Simulation summary

According to HSE06, tetragonal Tl₂CdSnTe₄ [#121] has a calculated E_gap of 0.3 eV. According to r2SCAN, monoclinic Si₂Se₂SO [#5] has a direction-averaged optical dielectric constant of 4.572 and a n∞ (orientational average) of 2.138. According to PBEsol, Rb3MoO3F3 [R3] has an atomic volume of 19 Å3/atom. According to r2SCAN+D3(BJ)-ATM, cubic Sr₂ScNbO₆ [#225] (in the Sr₂AlNbO₆ lattice) (remark: without LO-TO splitting) has a highest phonon wavenumber at q = 0 (without LO–TO splitting) of 1014 cm⁻¹. According to r2SCAN, orthorhombic Cu₂GeS₂Se [#44] has a lowest ω_opt(Γ) (< 0 if imaginary) of 68.20 cm⁻¹, a directionally averaged lattice thermal conductivity κL at 300 K of 4.915 W/(m K) and a direction-averaged lattice contribution to the thermal conductivity at 300 K with every element isotopically pure of 4.950 W/(m K). According to PBEsol, cubic BaPt₄Cd [#216] ((001) plane strained biaxially by +2%, remaining dimensions unchanged) has a lowest ω_opt(Γ) (< 0 if imaginary) of 51.90 cm⁻¹. At the BLYP level, hexagonal In₂O₃ [#194] (at 6 gigapascals) shows a calculated E_gap of 0.5 eV. When In2O3 (Ia-3) at ambient pressure is measured, the band gap is 2.8 eV (indirect). According to PET-OMat-S (machine-learned potential), Ba2CuSeO6 [Fm-3m] has a lowest ω_opt(Γ) (< 0 if imaginary) of -69.31 cm⁻¹.